Calculated properties

| crystal | symmetry | case | functional | remark | result | experimental value |
|---|---|---|---|---|---|---|
| MgHfPtPd(110) surface | #216 | 9.1 Å film | HSE | doubtful | density of states within about 0.2 eV of the Fermi level 0.517 states/eV per atom | - |
| ScAuOSe | #4 | neutral vacant oxygen site (site 1 of 2), 32-atom cell, from the pure elements | HSE | doubtful: it includes the strain energy of another functional's geometry | formation energy 5.99 eV | - |
| Mg8N4HF3 | #166 | - | r²SCAN | - | hole mass (harmonic mean over directions) 0.900 m_e; median energy of the optical transitions 8.112 eV | - |
| Ca2ZnNAs | P4/mmm | Sn substituting for As, 1 in 6 | BEEF-vdW | doubtful: it includes the strain energy of another functional's geometry | substitution energy 1.40 eV | - |
| YRu6As4 | #187 | - | vdW-DF3-opt1 | - | density of states within about 0.4 eV of the Fermi level 0.563 states/eV per atom | - |
| Rh2ZnIn2 | #127 | - | vdW-DF2 | doubtful: it includes the strain energy of another functional's geometry | formation energy -0.14 eV per atom | - |
| TaNb3Mo | #2 | bismuth-on-tantalum substitution, 1 in 6 | MACE-MPA-0 (machine-learned potential) | - | substitution energy 0.92 eV | - |
| LaFe2Si | R-3m | - | GGA-PBEsol | - | longitudinal speed of sound in a polycrystal 5.174 km/s; transverse speed of sound in a polycrystal 2.677 km/s; elastic Debye temperature 342.0 K | - |
| Zr3AuN | #221 | - | MS2 | - | density of states within about 0.4 eV of the Fermi level 0.663 states/eV per atom | - |
| Mg3Ga | #59 | neutral vacant gallium site, 32-atom cell, Ga-rich | GGA-PBEsol | - | formation energy 1.18 eV | - |
| Li2ZnSi(0001) surface | #194 | 12.2 Å film | rVV10 | - | work function 2.47 eV | - |
| Y4Ga2O(100) surface | #139 | 11.2 Å film | r²SCAN | - | surface energy 1.17 J/m² | - |
| NiAs-type CoSb(11-20) surface | - | 5.7 Å film | r²SCAN | doubtful | density of states within about 0.4 eV of the Fermi level 0.783 states/eV per atom; spin polarisation near the Fermi level -19.35 %; largest spin moment on one atom 1.485 μB | - |
| SrH2PbO2Br2 | Cm | (010) surface, 6.0 Å film | sX-LDA | - | electron affinity 2.25 eV | - |
| Sc6Ir5 | Immm | - | WC | - | density of states within about 0.4 eV of the Fermi level 0.425 states/eV per atom | - |
| MgLaGa2Al | #119 | - | GGA-PBEsol | - | density of states within about 0.4 eV of the Fermi level 0.437 states/eV per atom | - |
| ordered SnS1.5Te0.5 | #6 | bismuth-on-tin substitution (site 2 of 4), 1 in 8 | HSE06+D3(BJ) | - | substitution energy 1.12 eV | - |
| Al6As5Sb | #25 | neutral antimony interstitial, 48-atom cell, from the pure elements | r2SCAN+rVV10 | - | formation energy 4.26 eV | - |
| HfGe | #225 | arsenic-on-germanium substitution, 1 in 16 | optB86b-vdW | doubtful: it includes the strain energy of another functional's geometry | substitution energy -0.82 eV | - |
| Cs2SiH6 | #164 | - | HSE | - | lattice constant a 5.826 Å; lattice constant c 5.085 Å; density 3.332 g/cm³; mean distance to the nearest neighbour 1.912 Å; shortest distance between two atoms 1.611 Å | - |
| ScAu | #221 | - | HSE | - | calculated band gap 0.00 eV | band gap = 0 eV (CsCl type, a metal, no gap) |
| Cu6Zn5Al | Cmmm | (010) surface, 6.3 Å film | r2SCAN+rVV10 | - | work function 4.80 eV | - |
| SrMgSi(100) surface | #62 | 3.9 Å film | GGA-PBEsol | - | work function 3.12 eV | - |
| Ge6SSe4Te | #1 | neutral tellurium interstitial, 24-atom cell, from the pure elements | r²SCAN | doubtful: it includes the strain energy of another functional's geometry | formation energy 2.96 eV | - |